β-Si3N4(0001) with 6.0 NH2 and 6.0 NH per nm², band of the antisymmetric N-H stretch of weakly hydrogen-bonded NH2 bonded to Si (2 modes per cell) at the reacting site after the step N-H* + SiPh(OMe)3 → N-SiPh(OMe)2* + MeOH, 1.5 nm² cell; r²SCAN+rVV10 (remark: such values missed their lab check in r2SCAN+rVV10; the product may have lower forms; rough for a hydrogen-bonded group); Morse-estimated fundamental ν01: 3428 1/cm
α-cristobalite SiO2(101) with 4.9 single silanols per nm², band of the antisymmetric deformation of CH3 bonded to O (6 modes per cell) at the reacting site after the step Hf-O-H* + Ti(OMe)4 → Hf-O-Ti(OMe)3* + MeOH (earlier: HfCl4 binds at O-H and loses Cl as HCl, then H2O replaces the grafted group's Cl with OH, releasing HCl (three times)), 1.6 nm² cell; r²SCAN+rVV10 (remark: not checked against measurements; the product may have lower forms); IR intensity per cell with the field normal to the surface: 9.5 km/mol
baddeleyite (ZrO2), La-Ta pair (La_Zr–Ta_Zr), charge +1, spin 1/2, about C1 symmetry, nucleus: Ta with 7 O at 1.90 to 2.33 Å, part of the defect, 2.12 Å from the atom with the most spin; PBEsol on HSE06 geometries (remark: transition-metal guests' couplings missed their lab check; a lower, rearranged state exists; the PAW potential made test molecules' isotropic parts too large; the isotropic part lacks core polarization); isotropic hyperfine coupling constant of ¹⁸¹Ta: -51.9 MHz
In-Ga-Zn oxide (amorphous, 1:4:1 metal atomic ratio), O atom (bonded to 1 In and 2 Ga at 1.82 to 2.10 Å) (the higher in coupling of 2 such), melt-quench model no. 4, without defects; r²SCAN (remark: such values missed their lab check; a learned potential made the glass); NQCC C_Q for ¹⁷O: 6.19 MHz; EFG asymmetry parameter η: 0.29